Calculated properties

[DFT-r2SCAN] (3 1 0) body-centered cubic elemental barium surface: workfunction = 2.28 eV; vs observed: Ba (Im-3m): work function 2.52 eV (approximate, photoelectric threshold)
[DFT-r2SCAN] Eu3CdO (Pm-3m): maximum magnetic moment on an individual atom = 6.75 μB, magnetization = 2.05 T, Fermi-level spin polarization magnitude = 51 %, lowest energy among non-FM spin configurations, referenced to FM = 20 meV per magnetic atom
[DFT-r2SCAN] filled skutterudite LaRu4Sb12: volume = 23.9 Å³ per atom
[DFT-r2SCAN] LiCo2Ni5 (P4/mmm), point defect V_Ni^0, Ni-rich chemical potentials: defect formation enthalpy ΔHf = 1.41 eV
[DFT-HSE06] LaTi2N2 (Immm): calculated Eg = 0.00 eV
[DFT-r2SCAN] Sr3Ge2As4 (C2/c): formation enthalpy = -0.95 eV atom⁻¹
[r2SCAN+rVV10] Bi24CuSb7Te48 (Cm): G = 7 GPa, Young modulus = 19 GPa
[DFT-r2SCAN] Pa2AuZn3 (Fmmm): maximum magnetic moment on an individual atom = 0.80 μB, magnetization = 0.19 T, Fermi-level spin polarization magnitude = 9 %, lowest energy among non-FM spin configurations, referenced to FM = 12 meV per magnetic atom
[DFT-HSE06] YBi7Zn16V8O48 (P1): calculated band gap with SOC = 3.99 eV
[DFT-r2SCAN] (2 1 1) Mg4Al6O12S surface (I-43m): surface formation energy = 1.71 J/m2
[r2SCAN+rVV10] ZnHfN2 (Pna21): magnetic moment = 0.00 μ_B/atom
[DFT (LDA)] Zr4TaAl3 (I4/mcm), compare: elements: volume in the local-density approximation = 18.81 Å³ per atom, E_form calculated within the LDA = -0.356 eV atom⁻¹, largest atomic magnetic moment in the local density approximation = 0.00 μB
[r2SCAN+rVV10] Nd2RhSi3 (P6/mmm): G = 67 GPa, Young modulus = 167 GPa
[r2SCAN+rVV10] lanthanum diselenide (LaSe2) (P21/c): volume = 26.0 Å³ per atom
[DFT-r2SCAN] MgBe2Te3 (Cmc21), (310) surface: surface formation energy = 0.35 J/m2
[RPA, on RPBE's structures] (0001) V2GaC surface (P63/mmc): CO adsorption energy (RPA) = -1.96 eV